We ran DFT-r2SCAN on the (100) surface of aluminum antimonide in #216 (18.5 Å slab, relaxed in the 1×1 cell, cut between atomic planes 1.54 Å apart, with Al outermost on one side and Sb on the other, on the side cut with Sb outermost, for the outermost Sb atom) (remark: the clean faces are a reconstruction, which may need heat to form; may depend on the slab's thickness) and found that its z − z_bulk (z along the outward surface normal) is 0.01 Å, its magnitude of the lateral shift from the unrelaxed bulk position is 0.01 Å, its QTAIM atomic charge is -0.90 e and its nearest Sb–Al separation is 2.67 Å.
We ran DFT-r2SCAN on a Ga atom (with a share of the trapped electrons; neighbours O at 2.11, 2.17 and 2.18 Å; nearest metal Ga at 3.08 Å; 3.15 Å from the defect) at interstitial H (charge -1; as a hydroxyl; nearest metals Ga at 2.5 Å, Ga at 2.6 Å, Ga at 2.9 Å, Ga at 3.2 Å and Ga at 3.2 Å) in non-crystalline Ga₂O₃ (remark: not checked against measurements; a learned potential made the glass; it may ionize in a larger cell; metals trap two of the electrons; without the cell's charged background, about 0.2 eV higher per unit of positive charge; with the core hole its sign may differ) and found that its Ga 1s binding energy shift in the initial-state approximation, relative to the Ga mean in the pristine film is -0.91 eV and its initial-state Ga 1s core-level shift (CLS) from the same atom's binding energy in the pristine structure is -1.24 eV.
When Be on Zr's site in ZrSiO4 in I41/amd is calculated with DFT-r2SCAN, the QTAIM charge of the Be atom with the defect in the +2 charge state is 1.78 e and the QTAIM charge of the Be atom with the defect in the -2 charge state is 1.78 e.
When the Ti(CH₂) adsorbate on the Si/Ti-terminated Ti₅Si₃(0001) facet is calculated with rev-vdW-DF2 (remark: the program warned about an electronic state), the work function shift on adsorption at 1 adsorbate per 1.44 nm² is -0.46 eV and the highest-frequency harmonic mode of the adsorbate is 2972 cm⁻¹.